According to DFT-PBEsol, ordered Cs<sub>0.5</sub>Rb<sub>0.5</sub>LaO<sub>2</sub> (11-20) [P-6m2] (7.4 Å thick film) has a surface energy of 0.6 J/m². According to PET-OMat-S (machine-learned potential), the (11-20) facet of calcium lanthanum palladium germanide CaLaPd<sub>4</sub>Ge<sub>2</sub> [P-6m2] (4.3 Å thick film) has a surface energy of 0.8 J/m². At the DFT-r2SCAN level, the (001) facet of Y-Ir-Ga compound YIr<sub>4</sub>Ga<sub>6</sub> [I-42m] (13.8 Å thick film) shows a surface energy of 1.7 J/m². At the N12 level, the (110) facet of Sr-Ag-Zn compound Sr<sub>5</sub>AgZn<sub>4</sub> [P4/mmm] (8.1 Å thick film) (remark: doubtful: it includes the strain energy of another functional's geometry) shows a surface energy of 0.6 J/m². At the EAM (force field) level, the (010) facet of Ti-Mo compound TiMo<sub>3</sub> [P2<sub>1</sub>/m] (4.4 Å thick film) shows a surface energy of 1.9 J/m². According to DFT-HSE06, the (10-10) surface of Ti2ZnN [P63/mmc] (12.9 Å film) (remark: doubtful: it includes the strain energy of another functional's geometry) has a surface energy of 2.5 J/m². At the TM level, La<sub>3</sub>P<sub>2</sub>S (11-20) [P-3m1] (4.2 Å thick film) (remark: doubtful: it includes the strain energy of another functional's geometry) shows a surface energy of 1.2 J/m². According to DFT-HSE06, the (010) surface of NiCu4Al2 [Cm] (7.1 Å film) (remark: doubtful: it includes the strain energy of another functional's geometry) has a surface energy of 1.6 J/m². At the r2SCAN+D3(BJ) level, the (010) facet of yttrium tungsten boride YWB<sub>4</sub> [Pbam] (11.6 Å thick film) shows a surface energy of 3.1 J/m². According to DFT-r2SCAN, the (110) surface of W2IrRh [P4/mmm] (5.8 Å film) has a surface energy of 3.5 J/m². At the SevenNet-l3i5 (machine-learned potential) level, the (11-20) facet of La-In compound La<sub>4</sub>In<sub>3</sub> [R-3] (14.6 Å thick film) shows a surface energy of 0.4 J/m². According to SevenNet-l3i5 (machine-learned potential), the (100) facet of V-Fe-Pt compound VFePt<sub>2</sub> [Pmmn] (8.6 Å thick film) has a surface energy of 1.6 J/m². According to WC, the (110) surface of orthorhombic PtSi [Pnma] (6.1 Å film) (remark: doubtful: it includes the strain energy of another functional's geometry) has a surface energy of 1.8 J/m². At the DFT (LDA) level, the (010) facet of potassium sodium palladium sulfide KNaPdS<sub>2</sub> [Cmc2<sub>1</sub>] (22.0 Å thick film) (remark: doubtful: it includes the strain energy of another functional's geometry) shows a surface energy of 0.6 J/m². According to EAM (force field), the (010) facet of Ta-Mo compound Ta<sub>5</sub>Mo [Cmmm] (13.8 Å thick film) has a surface energy of 2.1 J/m². At the PET-OMat-S (machine-learned potential) level, the (110) surface of MgPtAs [F-43m] (10.7 Å film) shows a surface energy of 0.8 J/m². At the SevenNet-0 (machine-learned potential) level, the (111) facet of La-Ni-Ga compound La<sub>2</sub>NiGa<sub>6</sub> [Fm-3m] (10.2 Å thick film) shows a surface energy of 0.9 J/m². At the DFT-HSE06 level, the (010) surface of Ga3Al2N2Sb3 [Cm] (3.8 Å film) (remark: doubtful: it includes the strain energy of another functional's geometry) shows a surface energy of 0.0 J/m². At the DFT (LDA) level, the (100) surface of TiIrZn2 [P21/m] (9.9 Å film) (remark: doubtful: it includes the strain energy of another functional's geometry) shows a surface energy of 1.6 J/m². At the DFT-PBEsol level, the (101) facet of barium iron silicide BaFe<sub>2</sub>Si<sub>2</sub> [I4/mmm] (15.2 Å thick film) shows a surface energy of 1.4 J/m². According to MS-PBEl, the (100) facet of potassium phosphide KP [P2<sub>1</sub>2<sub>1</sub>2<sub>1</sub>] (12.0 Å thick film) (remark: doubtful: it includes the strain energy of another functional's geometry) has a surface energy of 0.4 J/m². According to DFT-PBEsol, the (110) surface of Ag4SbSe4 [C2/m] (14.7 Å film) has a surface energy of 0.3 J/m². According to r2SCAN+SOC, the (11-20) facet of scandium indium tin carbide Sc<sub>4</sub>InSnC<sub>2</sub> [P-6m2] (6.6 Å thick film) (remark: doubtful: it includes the strain energy of another functional's geometry) has a surface energy of 1.5 J/m². At the SevenNet-l3i5 (machine-learned potential) level, the (100) facet of cesium sodium mercury telluride CsNaHgTe<sub>2</sub> [I-4m2] (9.5 Å thick film) shows a surface energy of 0.1 J/m².